DFT results

Q: What does r2SCAN+rVV10 give for a GdNbO₄(010)/MgTiO₃(01-12) stack?
A: The W_sep is 1.99 J m-2, the shortest nearest-neighbor distance across the interface is 2.02 Å and the interfacial dipole shift is -0.13 eV.